Calculated properties

Task: estimate the r2SCAN result for a gallium–titanium defect pair (Ga<sub>In</sub>–Ti<sub>In</sub>) in bixbyite In<sub>2</sub>O<sub>3</sub> (charge state +1, at the In site coordinated by 6 O at 2.13–2.23 Å) (remark: such values missed their lab check, which had only other elements).
Answer: initial-state chemical shift of the In 3d binding energy with respect to the defect-free host, averaged over 2 atoms located 3.2 Å from the center of the defect 0.40 eV, initial-state In 3d core-level shift ΔE<sub>B</sub> with respect to the perfect crystal for the atom at 3.8 Å from the defect centre 0.34 eV, initial-state In 3d core-level shift ΔE<sub>B</sub> with respect to the perfect crystal for the atom at 4.6 Å from the defect centre 0.34 eV and initial-state In 3d core-level shift ΔE<sub>B</sub> with respect to the perfect crystal for the atom at 4.8 Å from the defect centre 0.33 eV